Simulation summary

Task: estimate the r2SCAN+rVV10//rev-vdW-DF2 result for the CCHCHCHCHCH ring adsorbed on Mo(110) (remark: the same calculation in rev-vdW-DF2 missed its lab check).
Answer: E_form using CH4 gas and H2 gas as references 5.35 eV

Q: What does HISS give for interstitial F in loosely packed, low-density amorphous InGaZnO4 (5.24 g/cm³) (fluoride site at q = -1, F–Zn bond lengths 2.00 and 2.03 Å, Fermi level at the CBM, referenced to ½F2) (remark: a learned potential made the glass; not checked against measurements; one site in one model)?
A: The energy required to form the defect in charge state -1 is -3.85 eV.

Task: estimate the HSE06 result for O vacancy in the vicinity of the a-In3GaZn2O8/a-HfO2 interface (2.5 Å from interface 1 in a-In3GaZn2O8, coordinated by 3 In and 1 Zn, EF at the a-In3GaZn2O8 VBM, chemical potential referenced to O2 molecules) (remark: one site in one model; a lower structure may be missing; not checked against measurements).
Answer: formation energy of the +2 charge state -1.21 eV

Q: What does rev-vdW-DF2 give for atomic carbon adsorbed on rhodium (111) with CHC preadsorbed at 4.0 per nm² (in-plane cell area 1.01 nm²) (remark: this method missed its lab check on clean surfaces; the surface itself rearranges; the layer rearranges into a lower form than its reference)?
A: The E_form using CH4 gas and H2 gas as references is 1.76 eV and the change in adsorption energy relative to the clean surface (positive = weaker binding) is 0.36 eV.